Formula	Space group	Case	Method	Result
GaTe	-	sheet, two layers, turned 180°, Te over Ga	PET-OMat-S+D3(BJ) (machine-learned potential)	interlayer binding energy E$_{b}$ of the two sheets 0.298 J/m2
tetragonal BaO$_{6}$SrTi$_{2}$	P4/mmm	2 + 2 superlattice	rigid-ion Morse (force field)	atomic volume 12 A^3/atom